Simulation summary

At the GGA-PBEsol level, the band of the Si-O stretch of OH bonded to Si (mixed with the motion of the slab's own bonds; 4 modes per cell) at the reacting site after the step O-H* + SiMe3(NEt2) → O-SiMe2(NEt2)* + CH4 on amorphous SiO2 with 4.1 OH per nm² (1.5 nm² cell) (remark: not checked against measurements; one small patch, and a learned potential made the glass; the product may have lower forms; rough, from few k-points) shows an IIR per cell (in-plane, x + y) of 750 km/mol.
According to r²SCAN+rVV10, the band of the symmetric C-H stretch of CH3 bonded to Si (3 modes per cell) at the reacting site after the step Si-H* + SiMe3(NMe2) → Si-SiMe3* + HNMe2 on (2×1)-reconstructed Si(100) surface with each dimer atom capped by a single H (1.2 nm² supercell) (remark: not checked against measurements; the product may have lower forms) has an IIR per cell (E ⊥ surface) of 5.8 km/mol.
At the rev-vdW-DF2 level, the band of the rock of CH3 bonded to three Ru (4 modes per cell) at the reacting site before the step AlMe2* → AlMe* + Me* (earlier: AlMe3 monomer dissociates at its bond to Me) on clean Ru(0001) surface (1.0 nm² supercell) (remark: not checked against measurements; one Me had left the Al atom beforehand, which the equation doesn't show; other bonds also changed, which the equation doesn't show) shows an IIR per cell (E ⊥ surface) of 0.0 km/mol.
According to rev-vdW-DF2, the band of the Rh-C stretch of C bonded to Ni, O and Rh (mixed with the skeletal bend at Ni bonded to three C and three Rh; one mode per cell) at the reacting site after the step Ni(CO)4 → Ni(CO)3* + CO* on clean Rh(111) surface (1.0 nm² supercell) (remark: not checked against measurements; the product may have lower forms) has an IIR per cell (E ⊥ surface) of 1.7 km/mol.
At the rev-vdW-DF2 level, the band of the C-O stretch of CO bonded to three Cu (one mode per cell) at the reacting site after the step Mo(CO)6 → Mo(CO)5* + CO* on clean Cu(111) surface (0.9 nm² supercell) (remark: not checked against measurements; the product may have lower forms) shows an IIR per cell (E ⊥ surface) of 25 km/mol.
According to GGA-PBEsol, the band of the bend of OH bonded to two Zn (mixed with the bend of OH bonded to Ga; bend of OH bonded to Al and Zn; the higher in wavenumber of 2 such; one mode per cell) at the reacting site after the step O-AlCl2* + H2O → O-AlCl(OH)* + HCl (earlier: AlCl3 monomer binds at O-H and loses Cl as HCl) on amorphous InGaZnO4 surface model (OH coverage = 6.9 nm⁻²) (1.2 nm² supercell) (remark: not checked against measurements; one small patch, and a learned potential made the glass; the product may have lower forms; rough, from few k-points) has an IIR per cell (in-plane, x + y) of 23 km/mol.
According to rev-vdW-DF2, the band of the O-H stretch of OH bonded to Hf and Mo (one mode per cell) at the reacting site after the step O-H* + MoO2Cl2 → O-MoO2Cl* + HCl on amorphous HfO2 surface model (OH coverage = 6.7 nm⁻²) (1.2 nm² supercell) (remark: not checked against measurements; one small patch, and a learned potential made the glass; the product may have lower forms) has an IIR per cell (E ⊥ surface) of 5.0 km/mol.
According to rev-vdW-DF2, the band of the W-C stretch of C bonded to three Mo, O and W (one mode per cell) at the reacting site after the step W(CO)6 → W(CO)5* + CO* on clean Mo(110) surface (1.1 nm² supercell) (remark: not checked against measurements; the product may have lower forms) has an IIR per cell (E ⊥ surface) of 0.0 km/mol.